First-principles data

1. R3m InGaZnO4 with 25% of the Zn atoms replaced by Sb (3.1×10²¹ cm⁻³), Ga and Zn ordered into separate layers, periodic C1h impurity centers in the neutral charge state, lattice vectors from r2SCAN before doping, SOC off: LAK on r²SCAN geometries (remark: not checked against measurements; its carriers are neither clearly free nor bound; the valence band edge is ill-defined) mean energy of the Sb p level in the conduction band (above the valence band edge) 5.19 eV, bottom of the Sb p level in the conduction band (above the valence band edge) 4.58 eV, top of the Sb p level in the conduction band (above the valence band edge) 5.69 eV, filling of the Sb p level in the conduction band 0.0 %, share on Sb of the Sb p level in the conduction band 37 %